{"compound": "magnesium hafnium zirconium carbide (MgHfZr2C)", "space_group": "P4/mmm", "method": "r²SCAN", "minimum Hf–C interatomic distance [Å]": 2.26, "minimum Zr–C interatomic distance [Å]": 2.30, "minimum Mg–Zr interatomic distance [Å]": 3.22}
{"compound": "SrCa2TeO6", "space_group": "P21/c", "method": "r²SCAN", "minimum Te–O interatomic distance [Å]": 1.92, "minimum Ca–O interatomic distance [Å]": 2.34, "minimum Sr–O interatomic distance [Å]": 2.37}
{"compound": "RbPb2BiCl8", "space_group": "P2/m", "method": "r2SCAN+rVV10", "minimum Bi–Cl interatomic distance [Å]": 2.71, "minimum Pb–Cl interatomic distance [Å]": 2.81, "minimum Rb–Cl interatomic distance [Å]": 3.14}
{"compound": "C10H22O2", "space_group": "P21/c", "method": "r2SCAN+rVV10", "minimum H–O interatomic distance [Å]": 0.98, "minimum C–H interatomic distance [Å]": 1.09}